r²SCAN run on AgAu8Ga2 [C2/m] finished: interband ε2 (0.5 eV) = 133, interband ε2 (0.75 eV) = 101, interband ε2 (1 eV) = 59, interband ε2 (1.25 eV) = 35, interband ε2 (1.5 eV) = 23, interband ε2 (2 eV) = 12
r²SCAN run on Rh4Sb3As [Pm] finished: interband ε2 (3 eV) = 14, interband ε2 (5 eV) = 14
r²SCAN run on Rh5Al [Cmmm, orthorhombic] finished: interband ε2 (3 eV) = 15, interband ε2 (5 eV) = 5.5
r²SCAN+rVV10 run on ThSb [Pm-3m] finished: interband ε2 (3 eV) = 20, interband ε2 (5 eV) = 11
r²SCAN run on La3Pd2In3 [C2/m] finished: interband ε2 (3 eV) = 9.2, interband ε2 (5 eV) = 7.3
r²SCAN run on MgOs3B4 [Cmcm, orthorhombic] finished: interband ε2 (3 eV) = 15, interband ε2 (5 eV) = 13
r²SCAN run on SrMg2PtSn [I4mm, tetragonal] finished: interband ε2 (0.5 eV) = 38, interband ε2 (0.75 eV) = 17, interband ε2 (1 eV) = 18, interband ε2 (1.25 eV) = 22, interband ε2 (1.5 eV) = 19, interband ε2 (2 eV) = 13
r²SCAN run on PtAu2Zn3 [P4/mmm, tetragonal] finished: interband ε2 (3 eV) = 8.9, interband ε2 (5 eV) = 5.5
r²SCAN run on TiCo4Ga3 [I4/mmm, tetragonal] finished: interband ε2 (3 eV) = 18, interband ε2 (5 eV) = 9.0
r²SCAN run on Rh2AgSn [Fm-3m, cubic] finished: interband ε2 (0.5 eV) = 16, interband ε2 (0.75 eV) = 21, interband ε2 (1 eV) = 28, interband ε2 (1.25 eV) = 29, interband ε2 (1.5 eV) = 26, interband ε2 (2 eV) = 17
r²SCAN run on Y2W2C3 [C2/m, monoclinic] finished: interband ε2 (0.5 eV) = 44, interband ε2 (0.75 eV) = 37, interband ε2 (1 eV) = 33, interband ε2 (1.25 eV) = 30, interband ε2 (1.5 eV) = 23, interband ε2 (2 eV) = 13
r²SCAN run on ordered Zr2Ga0.5Al0.5C [P-6m2, hexagonal] finished: interband ε2 (0.5 eV) = 26, interband ε2 (0.75 eV) = 21, interband ε2 (1 eV) = 21, interband ε2 (1.25 eV) = 16, interband ε2 (1.5 eV) = 22, interband ε2 (2 eV) = 16